crystal & system & theory & remark & result \\
\hline
bare (0001)-oriented ruthenium surface & surface Ru atom (bonded to H and 9 Ru, and to Al of the adsorbate; level with the adsorbate-free surface's top heavy atom) beside reacted AlHMe2 (split into CH4Al (on Ru) and CH3 (on Ru)), adsorbed at an areal density of 0.99/nm² & PBEsol ΔSCF on r2SCAN+rVV10 geometries & its lab check passed, but had no case like this; other products may be lower & core-level Ru 3d5/2 binding energy (from the Fermi level, calibrated to one measured line) 279.75 eV; core-level Ru 3d5/2 binding-energy shift (relative to the substrate's own line) -0.24 eV \\
bare RuAl(110) & surface Ru atom (bonded to 6 Al and 4 Ru, and to Cl of the adsorbate; 0.1 Å above the adsorbate-free surface's top heavy atom) beside intact adsorbed PCl3, coverage 1.00 per nm² & RPBE ΔSCF on r2SCAN+rVV10 geometries & its lab check passed, but had no case like this; its calibration, in a metal, may not carry over; at best metastable, as a reacted form is lower & core-level Ru 3d5/2 binding energy (from the Fermi level, calibrated to one measured line) 278.80 eV \\